Computed values

Calculations on monoclinic Sc2H2O2SeS [Pm, monoclinic] with r2SCAN yield a mean distance from the Sc site to its 3 nearest neighbours of 2.202 Å.